Computed values

With TASK, we obtain for Ge_3≡Ge• + F near the interface of GeO2 on Ge(001), with the GeO2 nitrided (Ge side of interface 2, d = 0.9 Å) (remark: one site in one model; shallow levels aren't counted; a lower structure may be missing) a thermodynamically stable charge state across the entire band gap of Ge of 0.00 e.
With HISS, we obtain for O vacancy close to the Ge(001)/SiO2 interface (distance to interface 2 = 4.0 Å, in a-SiO2, Si coordination number 2) (remark: one site in one model; shallow levels aren't counted) a thermodynamically stable charge state across the entire band gap of Ge of 0.00 e.
With HISS, we obtain for a Ge dangling bond (backed by two Ge and one O) with added NH2 near the interface of Al2O3 on Ge(001) (0.8 Å into the Ge from interface 1, the upper (001) face of Ge against Al2O3) (remark: one site in one model; shallow levels aren't counted; a lower structure may be missing; the passivant also bonds to other atoms) a thermodynamically stable charge state across the entire band gap of Ge of 0.00 e.